crystal & symmetry & system & functional & remark & result \\
\hline
Sc$_{3}$S$_{2}$ & R$\bar{3}$m & - & r2SCAN-L & - & D(E) averaged from about 0.2 eV below to about 0.2 eV above E$_{F}$ 0.909 states/eV per atom \\
Cr4Al & I4/m & (110) surface, 13.6 Å film & hybrid DFT (HSE06) & - & D(E) averaged from about 0.2 eV below to about 0.2 eV above E$_{F}$ 0.357 states/eV per atom \\
CuAg & P4/mmm & - & vdW-DF-C09 & - & D(E) averaged from about 0.2 eV below to about 0.2 eV above E$_{F}$ 0.279 states/eV per atom \\
(100) Ga$_{2}$Au$_{2}$Y surface & P4/nmm & 4.3 Å film & DFT-PBEsol & doubtful: the cells may differ in a second way, such as a distortion that only some of them made, so their differences needn't come from the stated change & D(E) averaged from about 0.2 eV below to about 0.2 eV above E$_{F}$ 0.670 states/eV per atom \\
V4Co5 & I4/mmm & (100) surface, 7.6 Å film & DFT (r2SCAN) & - & D(E) averaged from about 0.2 eV below to about 0.2 eV above E$_{F}$ 1.099 states/eV per atom \\
TaW5Mo4 & P4/mmm & (110) surface, 4.5 Å film & r2SCAN+rVV10+SOC & doubtful & D(E) averaged from about 0.2 eV below to about 0.2 eV above E$_{F}$ 1.050 states/eV per atom \\
YbRu2Si2 & - & (100) film, about 8 Å thick & hybrid DFT (HSE06) & - & D(E) averaged from about 0.2 eV below to about 0.2 eV above E$_{F}$ 0.338 states/eV per atom \\
V$_{2}$Te$_{3}$ & C2/m & - & HSE06+D3(BJ) & - & D(E) averaged from about 0.2 eV below to about 0.2 eV above E$_{F}$ 0.294 states/eV per atom \\
RhIr$_{8}$ & I4/mmm & - & HISS & - & D(E) averaged from about 0.2 eV below to about 0.2 eV above E$_{F}$ 0.659 states/eV per atom \\
IrRh2Pt & R-3m & (11-20) surface, 5.4 Å film & DFT (r2SCAN) & - & D(E) averaged from about 0.2 eV below to about 0.2 eV above E$_{F}$ 1.821 states/eV per atom \\
V2Pt & I4/mmm & (101) surface, 12.9 Å film & DFT (r2SCAN) & - & D(E) averaged from about 0.2 eV below to about 0.2 eV above E$_{F}$ 0.945 states/eV per atom \\
Ni$_{3}$Pd$_{2}$ & R$\bar{3}$m & - & DFT-PBEsol & - & D(E) averaged from about 0.2 eV below to about 0.2 eV above E$_{F}$ 1.583 states/eV per atom; spin polarization near E$_{F}$ -68.71 %; G$_{VRH}$ 84.94 GPa; isotropic Young's modulus in the Voigt–Reuss–Hill (VRH) scheme 224.9 GPa; elastic stiffness c11 349.7 GPa; elastic stiffness c12 158.9 GPa \\
(11$\bar{2}$0) Ni$_{3}$PdCo surface & R3m & 7.6 Å film & BEEF-vdW & - & D(E) averaged from about 0.2 eV below to about 0.2 eV above E$_{F}$ 1.375 states/eV per atom; spin polarization near E$_{F}$ -77.50 %; maximum atom-resolved spin moment 1.917 Bohr magnetons \\
Nb8Ni & I4/mmm & (100) surface, 4.8 Å film & BEEF-vdW & doubtful & D(E) averaged from about 0.2 eV below to about 0.2 eV above E$_{F}$ 1.379 states/eV per atom \\
ZrSrPI & R3m & - & DFT-PBEsol & - & D(E) averaged from about 0.2 eV below to about 0.2 eV above E$_{F}$ 0.451 states/eV per atom; average Fermi velocity 1.967 10⁵ m/s \\
CdPdLa & P$\bar{6}$2m & - & DFT-PBEsol & - & D(E) averaged from about 0.2 eV below to about 0.2 eV above E$_{F}$ 0.676 states/eV per atom \\
(100) ZrMn$_{2}$Ge$_{2}$ surface & I4/mmm & 7.5 Å film & DFT-PBEsol & - & D(E) averaged from about 0.2 eV below to about 0.2 eV above E$_{F}$ 0.811 states/eV per atom; spin polarization near E$_{F}$ 1.07 %; maximum atom-resolved spin moment 2.866 Bohr magnetons \\
RhVAs & - & (100)-oriented slab, about 12 Å thick, with Sb for the outermost As & DFT (r2SCAN) & doubtful & D(E) averaged from about 0.2 eV below to about 0.2 eV above E$_{F}$ 0.558 states/eV per atom; spin polarization near E$_{F}$ -6.74 %; maximum atom-resolved spin moment 2.102 Bohr magnetons \\
(10$\bar{1}$0) AlYSi surface & P$\bar{6}$2m & 12.1 Å film & DFT-PBEsol & - & D(E) averaged from about 0.2 eV below to about 0.2 eV above E$_{F}$ 0.641 states/eV per atom \\
(100) AuPt surface & Cmmm & 8.3 Å film & DFT-PBEsol & doubtful & D(E) averaged from about 0.2 eV below to about 0.2 eV above E$_{F}$ 1.003 states/eV per atom \\
IrSn4 & Ccce & (010) surface, 23.0 Å film & vdW-DF-cx & doubtful & D(E) averaged from about 0.2 eV below to about 0.2 eV above E$_{F}$ 0.347 states/eV per atom \\
Ni$_{2}$Zr$_{3}$Sc$_{2}$ & C2/m & - & r2SCAN+rVV10 & - & D(E) averaged from about 0.2 eV below to about 0.2 eV above E$_{F}$ 1.003 states/eV per atom \\
(110) AlZnAuSc surface & F$\bar{4}$3m & 4.5 Å film & DFT (r2SCAN) & - & D(E) averaged from about 0.2 eV below to about 0.2 eV above E$_{F}$ 0.792 states/eV per atom \\
(11$\bar{2}$0) WTaCN surface & P$\bar{6}$m2 & 7.3 Å film & optB88-vdW & - & D(E) averaged from about 0.2 eV below to about 0.2 eV above E$_{F}$ 0.561 states/eV per atom \\
(10$\bar{1}$0) Ni$_{3}$MnMg$_{2}$ surface & P6$_{3}$/mmc & 8.4 Å film & DFT-PBEsol & - & D(E) averaged from about 0.2 eV below to about 0.2 eV above E$_{F}$ 0.713 states/eV per atom; spin polarization near E$_{F}$ -4.77 %; maximum atom-resolved spin moment 2.963 Bohr magnetons \\
(101) GaCoFe$_{4}$ surface & P4/mmm & 10.8 Å film & HSE12s & - & D(E) averaged from about 0.2 eV below to about 0.2 eV above E$_{F}$ 0.230 states/eV per atom; spin polarization near E$_{F}$ 21.89 %; maximum atom-resolved spin moment 3.413 Bohr magnetons \\
WTa$_{5}$ & P4/mmm & - & HISS & - & D(E) averaged from about 0.2 eV below to about 0.2 eV above E$_{F}$ 0.843 states/eV per atom \\
Ag$_{4}$PdMg$_{5}$ & - & (101)-oriented slab, about 13 Å thick ({510} on the underlying cubic axes) & hybrid DFT (HSE06) & - & D(E) averaged from about 0.2 eV below to about 0.2 eV above E$_{F}$ 0.273 states/eV per atom \\
WTa$_{4}$Se$_{10}$ & Cm & two-dimensional (2D) nanosheet, 2 layers & r2SCAN+SOC & - & D(E) averaged from about 0.2 eV below to about 0.2 eV above E$_{F}$ 0.402 states/eV per atom \\
Pt$_{3}$YAs & I4mm & - & r2SCAN+SOC & - & D(E) averaged from about 0.2 eV below to about 0.2 eV above E$_{F}$ 0.394 states/eV per atom \\
(110) Zn$_{2}$HfMg surface & Fm$\bar{3}$m & 6.9 Å film & DFT-PBEsol & - & D(E) averaged from about 0.2 eV below to about 0.2 eV above E$_{F}$ 0.547 states/eV per atom \\
(010) Al$_{5}$Ni$_{2}$La surface & Immm & 7.0 Å film & SG4 & - & D(E) averaged from about 0.2 eV below to about 0.2 eV above E$_{F}$ 0.560 states/eV per atom \\